First-principles data

Within PBEsol, CuAgNi2Al2 (Amm2) is found to have a ΔH_f of -0.29 eV atom⁻¹. Within vdW-DF-C09, TaNbPt3 (P4mm) (remark: doubtful: it includes the strain energy of another functional's geometry) is found to have a ΔH_f of -0.66 eV atom⁻¹.